Calculations on gallium monoarsenide (GaAs) with GFN1-xTB (tight binding) yield a bulk elastic modulus of 57 GPa. As measured, it has a bulk modulus of 78.4 GPa (zincblende).